According to r2SCAN ΔSCF, a Ga atom (neighbours O at 1.82, 1.84, 1.86, 2.02 and 2.24 Å; nearest metal Zn at 2.99 Å; 2.67 Å from the defect) at interstitial H (charge +1; as a hydroxyl; nearest metals Zn at 2.6 Å, Ga at 2.7 Å, In at 2.7 Å, Zn at 2.7 Å and Zn at 2.8 Å) in amorphous InGaZnO₄ generated with a cooling rate of 270 K/ps (remark: not checked against measurements; a learned potential made the glass; without the cell's charged background, about 0.2 eV higher per unit of positive charge) has a core-level Ga 2p binding-energy shift (relative to its element's mean in the defect-free film) of 0.30 eV.